Computed values

At the LAK ΔSCF on r2SCAN geometries level, an In atom (with a share of the trapped electrons; neighbours O at 2.15, 2.17, 2.17, 2.21 and 2.38 Å; nearest metal Ga at 2.53 Å; 4.04 Å from the defect) at interstitial H (charge -1; as a hydroxyl; nearest metals Ga at 2.4 Å, Ga at 2.4 Å, Zn at 2.5 Å, In at 3.1 Å and In at 3.2 Å) in amorphous InGaZnO4 (cooled at 3 K/ps) (remark: not checked against measurements; a learned potential made the glass; metals trap two of the electrons, and in HSE06 such forms are almost never as stable as charge +1; includes a lasting rearrangement of the glass; without the cell's charged background, about 0.2 eV higher per unit of positive charge) shows a core-level In 3d binding-energy shift (relative to its element's mean in the defect-free film) of -0.61 eV.

According to LAK ΔSCF on r2SCAN geometries, an In atom (with a share of the trapped electrons; neighbours O at 2.11, 2.12, 2.14 and 2.31 Å; nearest metal Ga at 2.75 Å; 1.92 Å from the defect) at an O vacancy (charge 0; the missing O was bonded to 3 In and 1 Ga; nearest metals Ga at 1.6 Å, In at 1.9 Å, In at 2.4 Å, In at 2.4 Å and Ga at 3.5 Å) in a-InGaZnO (In:Ga:Zn = 2:1:2) (remark: not checked against measurements; a learned potential made the glass) has a core-level In 3d binding-energy shift (relative to its element's mean in the defect-free film) of -0.06 eV.

At the r2SCAN ΔSCF level, a Ge atom occupying an In lattice site (GeIn) in cubic In2O3 (charge +1, on the In site with 6 O at 2.18 Å, atom: In with 6 O at 2.11 to 2.29 Å, 3.3 Å from the defect) (remark: such values missed their lab check, which had only other elements) shows a core-level In 3d binding-energy shift (relative to the same site in the perfect crystal) of 0.44 eV, a core-level In 3d binding-energy shift (relative to the mean over In's sites in the perfect crystal) of 0.45 eV, an initial-state part of the In 3d shift (relative to the same site in the perfect crystal) of 0.44 eV and a final-state (screening) part of the In 3d shift (relative to the same site in the perfect crystal) of 0.00 eV.

At the HSE06 ΔSCF on r2SCAN geometries level, an In atom (neighbours O at 2.05, 2.15, 2.20 and 2.20 Å; H at 1.80 Å; nearest metal In at 3.28 Å; 1.8 Å from the defect) at interstitial H (charge -1; as H on metal; nearest metals In at 1.8 Å, Ga at 2.4 Å, In at 2.6 Å, In at 3.2 Å and Zn at 3.4 Å) in a-InGaZnO (In:Ga:Zn = 2:1:1) (remark: not checked against measurements; a learned potential made the glass; usually not the lowest form at this charge; includes a lasting rearrangement of the glass; without the cell's charged background, about 0.2 eV higher per unit of positive charge) shows a core-level In 3d binding-energy shift (relative to its element's mean in the defect-free film) of -0.34 eV.